{"compound": "Co3Ru", "space_group": "#166", "system": "-3% biaxial strain in the (0001) plane, other dimensions held", "method": "SevenNet-l3i5 (machine-learned potential)", "energy relative to the unstrained cell [meV/atom]": 38.22, "mean in-plane stress, positive in tension [GPa]": -19.00}